{"compound": "cinnabar-type mercuric selenide", "space_group": "P3221", "system": "(0001) plane strained biaxially by +0.75%", "method": "PET-MAD-S 1.6+D3(BJ) (machine-learned potential)", "E_strain [meV/atom]": 0.317, "average in-plane stress (tensile positive) [GPa]": 0.245}
{"compound": "tetragonal CoNi2Si6", "space_group": "I4/mmm", "system": "+6.75% shear deformation between [001] and [100]", "method": "GFN1-xTB (tight binding)", "remark": "doubtful: this method may have relaxed the cell to another structure than the given one", "E_strain [meV/atom]": 5.360, "τ [GPa]": 2.709}
{"compound": "pyrochlore neodymium iridate", "system": "(001) plane strained biaxially by +3%", "method": "SevenNet-l3i5 (machine-learned potential)", "E_strain [meV/atom]": 19.04, "average in-plane stress (tensile positive) [GPa]": 7.745}
{"compound": "cubic CuCo4AlSe8", "space_group": "F-43m", "system": "-1.5% [111] uniaxial strain", "method": "DFT-PBE", "E_strain [meV/atom]": 1.617, "stress along the uniaxial loading direction (positive for tension) [GPa]": -1.838}
{"compound": "RuCo2NiSi8", "space_group": "Cm", "system": "+6.75% shear strain between [001] and [010]", "method": "DFT-r2SCAN", "remark": "doubtful", "E_strain [meV/atom]": 12.66}
{"compound": "tetragonal ordered Hf0.5Zr0.5GeO4", "space_group": "I-4", "system": "(001) plane strained biaxially by +3%", "method": "SevenNet-l3i5+D3(BJ) (machine-learned potential)", "E_strain [meV/atom]": 23.98, "average in-plane stress (tensile positive) [GPa]": 11.81}
{"compound": "indium monosulfide (InS)", "system": "two-dimensional crystal, in-plane uniaxial ε = +1.5%, ⊥ shortest lattice translation, other dimensions kept constant", "method": "DFT-PBE", "E_strain [meV/atom]": 1.265, "uniaxial membrane stress (negative in compression) [N/m]": 0.837}
{"compound": "wurtzite zinc(II) sulfide", "system": "+1.2% shear deformation between [11-20] and [1-100]", "method": "Stillinger-Weber (force field)", "E_strain [meV/atom]": 0.198, "τ [GPa]": 0.250}
{"compound": "FeSi-type chromium monosilicide", "system": "(001) plane strained biaxially by +1%", "method": "PET-OMAD-S (machine-learned potential)", "E_strain [meV/atom]": 2.484, "average in-plane stress (tensile positive) [GPa]": 3.321}
{"compound": "AgInAsCl", "space_group": "P3m1", "system": "+2% biaxial strain in the (0001) plane", "method": "DFT-PBEsol", "E_strain [meV/atom]": 5.355, "average in-plane stress (tensile positive) [GPa]": 1.536}
{"compound": "CaPd2As2", "space_group": "I4/mmm", "system": "-4.5% biaxial strain in the (001) plane", "method": "DFT (LDA)", "remark": "doubtful", "E_strain [meV/atom]": 28.37}
{"compound": "W2MoS6", "system": "two-dimensional crystal, in-plane uniaxial ε = +2.4%, ⊥ shortest lattice translation, other dimensions kept constant", "method": "Stillinger-Weber (force field)", "E_strain [meV/atom]": 5.890, "uniaxial membrane stress (negative in compression) [N/m]": 2.731}
{"compound": "tetragonal perovskite barium titanium oxide", "system": "(110) plane strained biaxially by +0.8%", "method": "PET-OMat-S+D3(BJ) (machine-learned potential)", "E_strain [meV/atom]": 1.318, "average in-plane stress (tensile positive) [GPa]": 1.980}
{"compound": "rhombohedral Ti4Co7Ge3Si3", "space_group": "R3m", "system": "(0001) plane strained biaxially by -3%", "method": "PET-OMat-S (machine-learned potential)", "E_strain [meV/atom]": 29.22, "average in-plane stress (tensile positive) [GPa]": -12.93}
{"compound": "trigonal ordered Sn0.25Si0.625Ge0.125", "space_group": "P3m1", "system": "uniaxial ε_[11-20] = +1%, ε_⊥ = 0", "method": "MACE-MPA-0 (machine-learned potential)", "E_strain [meV/atom]": 0.855, "stress along the uniaxial loading direction (positive for tension) [GPa]": 1.124}
{"compound": "tetragonal BaSr2Sn3O9", "space_group": "P4/mmm", "system": "+3% biaxial strain in (001), no Poisson relaxation", "method": "MACE-MPA-0 (machine-learned potential)", "E_strain [meV/atom]": 24.12, "average in-plane stress (tensile positive) [GPa]": 8.370}
{"compound": "SrPbHfTiO6", "space_group": "I-4", "system": "-2% biaxial strain in the (100) plane", "method": "DFT-PBEsol", "E_strain [meV/atom]": 11.79, "average in-plane stress (tensile positive) [GPa]": -7.426}
{"compound": "monoclinic ordered NaSbTe0.5Se1.5", "space_group": "Pm", "system": "-3% biaxial strain in (001), no Poisson relaxation", "method": "PBE+D3(BJ)", "E_strain [meV/atom]": 16.30, "average in-plane stress (tensile positive) [GPa]": -3.531}
{"compound": "t-selenium", "system": "(0001) plane strained biaxially by -1%", "method": "r2SCAN+D3(BJ)", "E_strain [meV/atom]": 0.460, "average in-plane stress (tensile positive) [GPa]": -0.206}
{"compound": "trigonal Co2Pd", "space_group": "P-3m1", "system": "(0001) plane strained biaxially by -0.75%", "method": "MEAM (force field)", "E_strain [meV/atom]": 1.569, "average in-plane stress (tensile positive) [GPa]": -2.742}
{"compound": "monoclinic SiCO4", "space_group": "P21", "system": "(010) plane strained biaxially by +2.4%", "method": "DFT-r2SCAN", "E_strain [meV/atom]": 5.792, "average in-plane stress (tensile positive) [GPa]": 4.096}
{"compound": "tetragonal Ba2SrTi3O9", "space_group": "P4mm", "system": "(001) plane strained biaxially by -1.2%", "method": "rigid-ion Morse (force field)", "remark": "doubtful", "E_strain [meV/atom]": 2.638, "average in-plane stress (tensile positive) [GPa]": -2.842}
{"compound": "cubic ordered Ba0.5Sr0.5Hf0.5Ti0.5O3", "space_group": "F-43m", "system": "-2.25% biaxial strain in (001), no Poisson relaxation", "method": "DFT-PBEsol", "E_strain [meV/atom]": 20.31, "average in-plane stress (tensile positive) [GPa]": -11.37}
{"compound": "rhombohedral In2Ga5P7", "space_group": "R3m", "system": "+4.5% [1-100] uniaxial strain", "method": "GFN1-xTB (tight binding)", "E_strain [meV/atom]": 13.31, "stress along the uniaxial loading direction (positive for tension) [GPa]": 4.082}